an optimally tuned hybrid (PBE-based) predicts that TbCu₃Te₃ [Pnnm] (remark: 4f levels left out) has a min. direct gap minus E<sub>g</sub> (optimally tuned hybrid DFT) of 0.00 eV, a tuned short-range Hartree–Fock exchange fraction of 31.2 % and a WF spread Ω for the orbital used to tune the hybrid of 3.32 Å².
an optimally tuned hybrid (PBE-based, with a spin-orbit correction) gives rutile GeO2 [P42/mnm] a min. direct gap minus E<sub>g</sub> (optimally tuned hybrid DFT) of 0.00 eV.
an optimally tuned hybrid (PBE-based, with a spin-orbit correction) gives scheelite-type potassium pertechnetate a min. direct gap minus E<sub>g</sub> (optimally tuned hybrid DFT) of 0.00 eV.
an optimally tuned hybrid (PBE-based, with a spin-orbit correction) predicts that tetragonal zinc indium tin phosphide (ZnIn<sub>2</sub>SnP<sub>4</sub>) [I-42m, no. 121] has a min. direct gap minus E<sub>g</sub> (optimally tuned hybrid DFT) of 0.00 eV.